First-principles data

Formula & Symmetry & Functional & Volume [Å³ per atom] \\
\hline
Sr3Ga2O6 & R-3c & hybrid DFT (HSE06) & 16.2 \\
Ni$_{7}$GeO$_{16}$ & P-3m1, No. 164 & r2SCAN+U+rVV10 & 9.8 \\
Sc$_{4}$SiTe$_{3}$ & R-3m, No. 166 & r2SCAN+rVV10 & 24.1 \\
BaY7Mo8F48 & R-3 & r2SCAN+U & 17.2 \\
neodymium zinc silicide Nd$_{2}$ZnSi$_{3}$ & Imm2, No. 44 & DFT (r2SCAN) & 20.6 \\
LaNiB3O7 & Cmme & r2SCAN+U+rVV10 & 9.1 \\
La$_{2}$Au$_{5}$Sn$_{3}$ intermetallic & P-4m2, No. 115 & DFT (r2SCAN) & 23.8 \\
Bi$_{7}$Al$_{8}$W(BO$_{3}$)$_{16}$ & C2, No. 5 & DFT (r2SCAN) & 13.3 \\